Calculated properties

RPBE ΔSCF on r²SCAN+rVV10 geometries gives a surface Ni atom (bonded to 4 Si, and to O of the adsorbate; 0.1 Å above the adsorbate-free surface's top heavy atom) beside intact adsorbed RuO4 on bare NiSi(010), in the setting Pnma, whose b is the shortest axis (coverage 0.89 per nm²) (remark: its lab check passed, but had no case like this; the thin slab distorts; the surface is metastable, as it has a lower form; partly dissociated, with a bond stretched by over 18%; at best metastable, as a reacted form is lower) a core-level Ni 2p3/2 binding-energy shift (relative to the substrate's own line) of -0.40 eV.